Calculated properties

P2Te [#11], keeping the P2Se lattice; HSE06+D3(BJ); density of states within about 0.2 eV of the Fermi level: 0.141 states/eV per atom
GaIrRuCa2Si [#25], +2.25% [010]/[100] shear strain; DFT-PBEsol; density of states within about 0.2 eV of the Fermi level: 0.317 states/eV per atom; energy relative to the unstrained cell: 2.401 meV/atom; shear stress: 1.694 GPa
TaCsTeO6 [#149]; RPA@r²SCAN; energy of formation: -2.05 eV/atom
AlGa5N6 [#21]; DFT-HSE06; calculated band gap: 3.40 eV